- SiO₂(101) (α-cristobalite, single SiOH: 4.9 nm⁻²), C atom (bonded to 3 H and C; one of 10 alike) of intact adsorbed Sr(C5Me5)2, areal coverage of 0.61 per square nanometer: r2SCAN+rVV10 (remark: at best metastable, as a reacted form is lower) length of the C–H bond 1.09 Å, bond length d(C-C) 1.49 Å, vertical distance above the highest heavy atom of the adsorbate-free surface 0.7 Å
- Al₂O₃(0001) (α phase, clean surface), C atom (bonded to 2 H, N and C; 2.9 Å above the adsorbate-free surface's top heavy atom; one of 4 alike) of intact adsorbed Ta(NtBu)(NEt2)3, areal coverage of 0.73 per square nanometer: r2SCAN+rVV10 (remark: partly dissociated, with a bond stretched by over 18%) length of the C–H bond 1.09 Å, length of the C–N bond 1.48 Å, bond length d(C-C) 1.53 Å